Calculated properties

PbCdS2 [No. 12]
functional: HISS+SOC
theoretical band gap: 1.59 eV

Cs3RbNa4Se2Te2 [No. 107]
functional: GGA-PBEsol
hole mass (harmonic mean over directions): 0.958 m_e
shear modulus (Hill average): 9.10 GPa
Young's modulus (Hill average): 23.36 GPa
highest zone-centre vibration of the computed cell: 198.6 cm⁻¹
energy of mixing from Rb2Na2SeTe and Cs2Na2SeTe in the P4mm structure: 0.395 meV/atom
Poisson's ratio (Hill average): 0.284

Sr2PCl [No. 166]
functional: PET-OMat-S (machine-learned potential)
volume: 30.6 Å³ per atom

InAl4P4As [No. 160]
functional: AM05
hole mass (harmonic mean over directions): 0.343 m_e

Na2Sb2STe2Se [P1]
functional: optB86b-vdW
mean electron effective mass: 0.18 electron masses

Lu2ZrN3 [No. 164], using the Y2ZrN3 cell parameters
functional: mBEEF
density of states within about 0.2 eV of the Fermi level: 0.175 states/eV per atom

KTlGe2Br6 [No. 146]
functional: MACE-MPA-0 (machine-learned potential)
lowest optical phonon at the zone centre (negative if imaginary): 30.89 cm⁻¹

In3Al2As5 [No. 160], pressure: 3 GPa
functional: HSE
volume: 25.1 Å³ per atom

K4H3Br [No. 47]
functional: HISS+SOC
theoretical band gap: 4.94 eV

AlAsO4 [Cmmm]
functional: mBJ
hole mass (harmonic mean over directions): 1.528 m_e

ScZrTi2P2 [I4mm]
functional: HSEsol
theoretical band gap: 0.00 eV

W6AlGe [No. 200]
functional: r²SCAN
density of states within about 0.2 eV of the Fermi level: 0.417 states/eV per atom

TiTaMoRu3 [No. 156]
functional: PET-MAD-S 1.6 (machine-learned potential)
formation energy: -0.31 eV per atom

FeCo3Pd2 [No. 10]
functional: PET-OMat-S (machine-learned potential)
shear modulus (Hill average): 51.50 GPa
Young's modulus (Hill average): 138.5 GPa
Poisson's ratio (Hill average): 0.345
longitudinal speed of sound in a polycrystal: 4.731 km/s
transverse speed of sound in a polycrystal: 2.302 km/s
elastic Debye temperature: 330.2 K

TaNbAs2 [No. 44]
functional: LDA
volume: 16.8 Å³ per atom

AgSb2 [No. 164], using the CdSb2 cell parameters
functional: PBEsol+D3
density of states within about 0.2 eV of the Fermi level: 0.460 states/eV per atom
mean Fermi velocity: 8.532 10⁵ m/s